Computed values

Y3Rh2Sn, (101) film, thickness: approx. 10 Å, indexing: ordered cell, substitution: Ir for outermost Rh by r²SCAN -> density of states within about 0.2 eV of the Fermi level 0.597 states/eV per atom